Cs3 F6 Zn1 (#12)
functional: r²SCAN
saturation magnetization: 0.056 T
P(E_F): -100 %